Calculated properties

r²SCAN+rVV10 predicts that a short-circuited metal-insulator-metal stack (metal: Mo(110), insulator: wurtzite Al₀.₆₇Sc₀.₃₃N(0001)) (8 cation planes thick, ordered alloy with zigzag chains of the rarer cation, bcc Mo strained to fit the film, abrupt single-domain model, polarized from bottom to top, with one N vacancy in the layer of cation plane 6 from the bottom, one per 83 Å², neutral cell, planes counted from the interface that the polarization points away from) (remark: not checked against measurements) has a layer-resolved defect-induced band shift vs. E_F (cation layer 7) of -0.23 eV and a layer-resolved defect-induced band shift vs. E_F (cation layer 8) of -0.08 eV.

r²SCAN+rVV10 predicts that a short-circuited metal-insulator-metal stack (metal: Pt(111), insulator: wurtzite Al₀.₆₇Sc₀.₃₃N(0001)) (8 cation planes thick, ordered alloy with zigzag chains of the rarer cation, fcc Pt strained to fit the film, abrupt single-domain model, polarized from bottom to top, with one added H atom in the layer of cation plane 2 from the bottom, one per 55 Å², neutral cell, planes counted from the interface that the polarization points away from) (remark: not checked against measurements) has a layer-resolved defect-induced band shift vs. E_F (cation layer 7) of -0.12 eV and a layer-resolved defect-induced band shift vs. E_F (cation layer 8) of -0.06 eV.